First-principles data

With r2SCAN meta-GGA, we obtain for HfP₂Ti (P6₃mc, hexagonal) an intraband plasma frequency of 2.90 eV, an RMS Fermi velocity of 3.96 ×10⁵ m/s, a ρ0 × λ of 25.0 ×10⁻¹⁶ Ω m², a minimum plasma frequency of 2.14 eV, an ωp,max of 3.22 eV and a product of resistivity and electron mean free path along the most favourable axis of 21.4 ×10⁻¹⁶ Ω m².

With r2SCAN meta-GGA, we obtain for Ca₅In₄Zn (P4/mmm, tetragonal) an intraband plasma frequency of 5.73 eV, an RMS Fermi velocity of 8.56 ×10⁵ m/s, a ρ0 × λ of 13.3 ×10⁻¹⁶ Ω m², a minimum plasma frequency of 5.23 eV, an ωp,max of 5.97 eV and a product of resistivity and electron mean free path along the most favourable axis of 12.6 ×10⁻¹⁶ Ω m².

Calculations on AlBaPd₂ (P6₃/mmc, hexagonal) with r2SCAN meta-GGA yield an intraband plasma frequency of 4.32 eV, an RMS Fermi velocity of 6.08 ×10⁵ m/s, a ρ0 × λ of 17.1 ×10⁻¹⁶ Ω m², a minimum plasma frequency of 1.95 eV, an ωp,max of 5.11 eV and a product of resistivity and electron mean free path along the most favourable axis of 12.7 ×10⁻¹⁶ Ω m².

Calculations on In₂Pd₃Pt₃ (Pmmm, orthorhombic) with r2SCAN meta-GGA yield an intraband plasma frequency of 4.81 eV, an RMS Fermi velocity of 4.39 ×10⁵ m/s, a ρ0 × λ of 10.8 ×10⁻¹⁶ Ω m², a minimum plasma frequency of 4.56 eV, an ωp,max of 4.95 eV and a product of resistivity and electron mean free path along the most favourable axis of 10.4 ×10⁻¹⁶ Ω m².